First-principles data

Task: estimate the RPBE result for W diffusion along the Σ11 (113)[1-10] symmetric tilt grain boundary in fcc Rh (remark: the same calculation in r2SCAN missed its lab check).
Answer: diffusion barrier of the W_RhV_Rh pair along [1-10] 1.09 eV and diffusion barrier of the W_RhV_Rh pair along [33-2] 2.01 eV